Simulation summary

Calculations on HfSe8Sn2Zr in P-1, No. 2 with HSE06+D3(BJ) yield a formation energy of -0.93 eV/atom.
With TM, we obtain for MgHfGeO5 in Cmc21 a formation energy of -2.67 eV/atom.
With DFT-LDA, we obtain for Mg2OS in I-42d, No. 122 a formation energy of -2.18 eV/atom.
Calculations on B2Br2O3Sn in P31m, No. 157 with vdW-DF2 yield a formation energy of -1.56 eV/atom.
With DFT (PBEsol), we obtain for Cd4Hg2SSe5 in P3m1, No. 156 a formation energy of -0.45 eV/atom.
Calculations on ZrNbCB in P4/mmm with r2SCAN meta-GGA yield a formation energy of -0.68 eV/atom.
With PET-OMat-S (machine-learned potential), we obtain for NbAlN2 in I41/amd a formation energy of -0.96 eV/atom.
Calculations on Cl4LiY in C2/m, No. 12 with r²SCAN+D3(BJ) yield a formation energy of -2.47 eV/atom.
Calculations on MgO6Sc2Si in R3, No. 146 with r2SCAN meta-GGA yield a formation energy of -3.35 eV/atom.
Calculations on CsRb3Te2 in P-4m2 with SevenNet-l3i5+D3(BJ) (machine-learned potential) yield a formation energy of -1.02 eV/atom.
With SOGGA, we obtain for Ga4InP5 in R3m, No. 160 a formation energy of -0.31 eV/atom.
With r²SCAN+D3(BJ), we obtain for NaLaTiO4 in P4/nmm a formation energy of -3.28 eV/atom.